First-principles data

formula, space group, functional, density of states within about 0.2 eV of the Fermi level [states/eV per atom], mean Fermi velocity [10⁵ m/s], shear modulus (Hill average) [GPa], Young's modulus (Hill average) [GPa], elastic constant C11 [GPa], elastic constant C12 [GPa]
MnHf2, "I4/mmm, tetragonal", HSE06, 0.878, 3.221, 73.13, 184.6, 277.6, 59.48